With HISS, we obtain for a Ge dangling bond (backed by three Ge) near the interface of SiO2 on Ge(001) (1.1 Å into the Ge from interface 2, total charge +1, reaction: Ge-H + H in a bond of the channel → bare Ge + H2) (remark: one path at one site in one model; not checked against measurements) a forward reaction barrier of 1.05 eV.
With r2SCAN, we obtain for an O vacancy near the SiO2/GaN interface, polar faces of GaN (3.0 Å into the amorphous SiO2 from interface 1, the Ga face, (0001), of GaN against SiO2, total charge 0, reaction: among the atoms of Si-Si + HF, a step that breaks Ga-F, Si-Si and O-H and forms Ga-H, Si-F and Si-F) (remark: one path at one site in one model; a more direct path may be much lower; more than one step, with one saddle converged; not checked against measurements) a forward reaction barrier of 1.32 eV and a reverse barrier of 2.52 eV.